Simulation summary

compound	symmetry	system	functional	remark	smallest-magnitude principal value of the ⁹¹Zr hyperfine tensor [MHz]	⁹¹Zr principal hyperfine coupling constant of intermediate magnitude [MHz]	largest-magnitude principal value of the ⁹¹Zr hyperfine tensor [MHz]
HfZrO4	Pc	defect pair of Al substituting for Hf and La substituting for Hf, polar orthorhombic phase, Hf and Zr in alternate (001) planes, charge -1, spin 1/2, about C1 symmetry, nucleus: Zr with 7 O at 2.02 to 2.28 Å, 2.28 Å from the atom with the most spin	HSE	this charge is never the stable one; the isotropic part is numerically unsure by about 3 MHz; the isotropic part lacks core polarization	5.65	6.06	6.86